DFT results

Within r²SCAN, K3TbDy2O6 (space group C2/m) is found to have a ΔHf of -3.0 eV per atom.
C₆H₁₂O₂N₂ (space group P1̄) was studied in r2SCAN+rVV10, where its ΔHf equals -0.4 eV per atom.